{"compound": "CoAsS", "space_group": "Pmn21", "system": "started as P21", "method": "r²SCAN", "ΔE relative to Pca21 [meV per atom]": -6.01}
{"compound": "BeSiN2", "space_group": "P3m1", "method": "GGA-PBEsol", "ΔE relative to Pca21 [meV per atom]": 54.22}